Simulation summary

## amorphous SiO<sub>2</sub> with 4.1×10¹⁴ OH/cm², inhibitor layer of butyltrihydroxysilane (bound by Si(nBu)(OH)3 + H* → SiC4H11O2* + H2O), 1.45 nm² supercell
optB88-vdW//r²SCAN+rVV10 results
remark: r2SCAN+rVV10 missed its lab check on layers' densities and losses; one patch of a glass that a learned potential made; the slab has a lower form
saturation coverage, until sites run out or further molecules gain over 0.5 eV less than the first: 2.8 molecules per nm²